Calculated properties

r2SCAN ΔSCF predicts that Cd substituting for Ga adjacent to Si substituting for Ga in zinc-blende GaP (charge 0, atom: P with 1 Si at 2.24 Å, 2 Ga at 2.37 Å and 1 Cd at 2.53 Å, 2.2 Å from the defect) (remark: such values missed their lab check, which had only other elements; one k-point can split like atoms by about 0.3 eV) has a P 2p core-level binding energy shift from the defect-free crystal of 0.03 eV, an initial-state term of ΔE_B(P 2p) (defective minus perfect crystal) of -0.02 eV and a final-state relaxation contribution to the P 2p BE shift from the perfect-lattice value of 0.05 eV.